DFT results

HSE06 run on cubic Sn₄YZr [F-43m, no. 216] finished: volume = 25.8 Å³ per atom
HSE06 run on NaLaGeO4 [P4/nmm] finished: computed band gap = 3.32 eV
HSE06 run on orthorhombic BeCd₄SSe₄ [Imm2, no. 44] (remark: doubtful: it includes the strain energy of another functional's geometry) finished: formation energy = -0.73 eV per atom
rVV10 run on trigonal S₂Se₃Sn₃Te [P3m1, no. 156] finished: density of states within about 0.2 eV of the Fermi level = 0.225 states/eV per atom